[rev-vdW-DF2] solid Zn(C8H14NO)2 (C8H14NO has SMILES CC([O-])=CC(C)=NC(C)C), molecular crystal, space group Iba2, 4 formula units per primitive cell (remark: this method missed its lab check on differences between like compounds; probably too high, as the crystal has no thermal expansion or disorder): subl. entropy (298 K, 1 bar) = 251 J/(mol K)
[rev-vdW-DF2] solid Mn2(C8H6)(CO)6 (C8H6 has SMILES C1=CC2=CC=CC2=C1), molecular crystal, space group P-1, 1 formula unit per primitive cell (remark: this method missed its lab check on differences between like compounds; probably too high, as the crystal has no thermal expansion or disorder): subl. entropy (298 K, 1 bar) = 242 J/(mol K)
[rev-vdW-DF2] Ru(GeCl3)2(CO)4 (solid), molecular crystal, space group P21/c, 2 formula units per primitive cell (remark: this method missed its lab check on differences between like compounds; probably too high, as the crystal has no thermal expansion or disorder; a very soft mode may overstate the entropy and pressure): subl. entropy (298 K, 1 bar) = 246 J/(mol K)
[rev-vdW-DF2] solid Fe(C8H14NO)2 (C8H14NO has SMILES CC([O-])=CC(C)=NC(C)C), molecular crystal, space group Iba2, 4 formula units per primitive cell (remark: this method missed its lab check on differences between like compounds; probably too high, as the crystal has no thermal expansion or disorder): subl. entropy (298 K, 1 bar) = 251 J/(mol K)
[rev-vdW-DF2] the sublimation Mg2(C8H11N2)2(tBu)2(s) → Mg2(C8H11N2)2(tBu)2(g) (C8H11N2 has SMILES CC(C)N=Cc1ccc[n-]1), molecular crystal, space group P-1, 1 formula unit per primitive cell (remark: this method missed its lab check on differences between like compounds; probably too high, as the crystal has no thermal expansion or disorder): subl. entropy (298 K, 1 bar) = 283 J/(mol K)